Simulation summary

| crystal | case | theory | remark | O 1s XPS binding energy shift (initial-state approximation) referenced to the mean of all O sites in the defect-free film [eV] | initial-state O 1s core-level shift (CLS) from the same atom's binding energy in the pristine structure [eV] |
|---|---|---|---|---|---|
| a-InGaZnO4 at a low density of 4.75 g/cm³ | O atom (bonded to 3 In; 3.19 Å from the defect) at interstitial H (charge -1; as H on metal; nearest metals Zn at 1.7 Å, In at 2.2 Å, In at 2.2 Å, Ga at 2.9 Å and In at 3.3 Å) | DFT-r2SCAN | not checked against measurements; a learned potential made the glass; usually not the lowest form at this charge; includes a lasting rearrangement of the glass; without the cell's charged background, about 0.2 eV higher per unit of positive charge; with the core hole its sign may differ | -0.84 | -0.23 |